First-principles data

* Mg$_2$Ga (space group P$\bar{6}$2m, hexagonal), (10$\bar{1}$0)-oriented surface, 6.7 Å film: PET-OMAD-S (machine-learned potential) γ$_{surf}$ 0.76 J/m²